First-principles data

| crystal | space group | theory | remark | highest Γ-point phonon frequency [cm^-1] |
|---|---|---|---|---|
| TiTa2NbC4 | R3m | PBE | without LO-TO splitting | 684 |
| PdNiGe2 | Pmm2 | PBE | without LO-TO splitting | 250 |
| Co₂Cu | P3̄m1 | MACE-MPA-0 (machine-learned potential) | without LO-TO splitting | 247 |
| Pb₂SnS₂Te | P3m1 | PET-MAD-S 1.6 (machine-learned potential) | without LO-TO splitting | 217 |
| Hf₂TaNbC₄ | C2/m | PET-OMat-S (machine-learned potential) | without LO-TO splitting | 692 |
| MnFeNi₂ | I4̄m2 | PET-OMat-S (machine-learned potential) | not the ground state; without LO-TO splitting | 264 |
| PbSnBr₄ | C2/m | rev-vdW-DF2 | without LO-TO splitting | 134 |
| Sc₄InN₅ | I4/mmm | PBE | without LO-TO splitting | 617 |
| TaW₃Mo | Fmm2 | EAM (force field) | without LO-TO splitting | 239 |
| MnSiSb₂ | P3m1 | PET-OMat-S (machine-learned potential) | without LO-TO splitting | 334 |
| TiSiC2 | P63mc | PET-OMat-S+D3(BJ) (machine-learned potential) | without LO-TO splitting | 801 |
| Al₂AsSb | P3m1 | PBEsol | without LO-TO splitting | 354 |
| Sn3GeS4Se4 | P3m1 | PET-OMat-S+D3(BJ) (machine-learned potential) | without LO-TO splitting | 316 |
| PtNiGeSi | P21/m | PET-OMat-S (machine-learned potential) | without LO-TO splitting | 385 |
| NbWMo₂ | Cmmm | PBEsol | without LO-TO splitting | 254 |
| RuCoSi₂ | P2₁ | SevenNet-l3i5 (machine-learned potential) | without LO-TO splitting | 398 |
| In4AlP5 | R3m | PET-OMat-S (machine-learned potential) | without LO-TO splitting | 424 |
| WMoS₂Te₂ | Cm | PET-OMat-S+D3(BJ) (machine-learned potential) | without LO-TO splitting | 397 |
| GeSb₂SeTe₃ | R3m | rVV10 | without LO-TO splitting | 166 |
| Ni₃Zn₂Ga | P4/mmm | PBE | without LO-TO splitting | 237 |
| Ge5STe4 | Cm | MACE-MPA-0 (machine-learned potential) | without LO-TO splitting | 223 |
| Al₅PAs₄ | R3m | PET-OMat-S (machine-learned potential) | without LO-TO splitting | 430 |
| BiSbSeTe₂ | C2/m | PET-MAD-S 1.6+D3(BJ) (machine-learned potential) | without LO-TO splitting | 173 |
| ZrTi2N3 | Immm | PET-OMat-S (machine-learned potential) | without LO-TO splitting | 551 |
| Bi₂Sb₂SeTe₅ | Cm | PBEsol | without LO-TO splitting | 161 |
| MgZnSe₂ | R3m | PET-OMAD-S (machine-learned potential) | without LO-TO splitting | 289 |
| PdAu₄ | C2/m | PET-OMat-S (machine-learned potential) | without LO-TO splitting | 157 |
| W₂Mo₅ | C2/m | PBE | without LO-TO splitting | 244 |
| W₂MoSi₆ | C222 | PET-OMAD-S (machine-learned potential) | without LO-TO splitting | 410 |
| W₂MoS₄Se₂ | Cm | PET-MAD-S 1.6+D3(BJ) (machine-learned potential) | without LO-TO splitting | 422 |
| Zn5S4Se | R3m | PET-MAD-S 1.6 (machine-learned potential) | without LO-TO splitting | 332 |
| Ti7C2N5 | C2/m | PET-OMat-S (machine-learned potential) | without LO-TO splitting | 651 |